Computed values

We ran DFT-PBEsol on Ti4IrNi3 (space group R-3m) (+1.6% biaxial strain in the (0001) plane) and found that its volume per atom is 13.7 A^3/atom.